At the HISS level, the (110) face of Rb2TeO2F4 (No. 12) (10.4 Å film) shows a calculated band gap of 6.29 eV.
At the PBEsol+DMFT level, the (111) surface of Ni6BSn2 (Fm-3m) (13.0 Å film) shows a calculated band gap of 0.00 eV.
At the DFT (r2SCAN) level, the (010) surface of alpha-Rb2Te (Pnma) (11.0 Å film) shows a calculated band gap of 2.00 eV. Experiment gives bulk Rb2Te (phase not stated) a band gap of 3.3 eV.
At the sX-LDA level, Rb2NiH4 (No. 139) shows a calculated band gap of 3.43 eV.
At the HSE06+D3(BJ) level, a sheet of Nb2TiSe6 (C2/m) (2 layers) shows a calculated band gap of 0.00 eV.
According to HSEsol, a (010)-oriented slab of Al2Si2O7 (about 12 Å thick (on the ordered crystal's own axes), with Ga for the outermost Al) has a calculated band gap of 5.77 eV.
According to MS1, the (001) face of NaFeGe2O6 pyroxene (5.3 Å film) (remark: not the ground state) has a calculated band gap of 0.91 eV.
At the PBEsol+D3 level, In4PAsSb2 (No. 38) shows a calculated band gap of 0.00 eV.
At the SCAN level, OsInO4 (No. 14) shows a calculated band gap of 0.00 eV.
According to HSE12, the (100) face of TiAgAl2 (No. 119) (9.7 Å film) has a calculated band gap of 0.00 eV.
According to DFT (PBEsol), V4N5 (No. 87) has a calculated band gap of 0.00 eV.
At the r²SCAN+SOC level, the (10-10) surface of Y6GaAs2 (P-62m) (13.6 Å film) shows a calculated band gap of 0.00 eV.
According to DFT (PBEsol), the (110) face of LaTa2Fe3 (No. 123) (4.3 Å film) has a calculated band gap of 0.00 eV.
According to hybrid DFT (HSE06), the (010) surface of Ta5Mo (Cmmm) (6.9 Å film) has a calculated band gap of 0.00 eV.
According to LDA (VWN), LaYAl2 (No. 139) has a calculated band gap of 0.00 eV.
At the hybrid DFT (HSE06) level, the (100) face of Ag2GeSSe2 (No. 36) (18.2 Å film) shows a calculated band gap of 1.50 eV.
According to hybrid DFT (HSE06), HfZrBiSb (No. 164) has a calculated band gap of 0.00 eV.
According to hybrid DFT (HSE06), HfRuCoAl (No. 44) has a calculated band gap of 0.57 eV.
According to HSE12, GaAlCl4 (P21/c) has a calculated band gap of 5.53 eV.
According to hybrid DFT (HSE06), Hf2WAl3 (R-3m) has a calculated band gap of 0.00 eV.
According to AM05, the (110) face of chalcopyrite ZnSnN2 (No. 122) (10.0 Å film) has a calculated band gap of 0.56 eV.
At the DFT (r2SCAN) level, the (100) face of Mn3Al2B2 (No. 65) (4.3 Å film) shows a calculated band gap of 0.00 eV.
According to MVS, the (110) face of Hf4Zr3Ti (No. 31) (10.6 Å film) has a calculated band gap of 0.00 eV.
According to N12, a (010)-oriented slab of HfCo6Zn5 (about 12 Å thick ({110} on the underlying cubic axes), with Hg for the outermost Zn) has a calculated band gap of 0.00 eV.
According to hybrid DFT (HSE06), the (11-20) face of AgAl6 (No. 166) (5.7 Å film) has a calculated band gap of 0.00 eV.
At the HSEsol level, the (001) face of alpha-Ta (14.8 Å film) shows a calculated band gap of 0.00 eV. When bulk Ta (Im-3m) is measured, the band gap is 0 eV (a metal, no gap).
According to revM11, Cd5S4Se (No. 82) has a calculated band gap of 6.40 eV.
At the MS-PBEl level, the (110) face of Al2GeTe (No. 122) (10.5 Å film) shows a calculated band gap of 0.60 eV.
At the hybrid DFT (HSE06) level, Si4Ge3Sn (No. 8) shows a calculated band gap of 0.40 eV.
According to PBEsol+DMFT, ScRhGe (Pnma) has a calculated band gap of 0.00 eV.
At the hybrid DFT (HSE06) level, the (100) surface of SrCuNiP2 (I-4m2) (10.0 Å film) shows a calculated band gap of 0.00 eV.
At the DFT (r2SCAN) level, Lu2Cr2CSi2 (No. 69) shows a calculated band gap of 0.00 eV.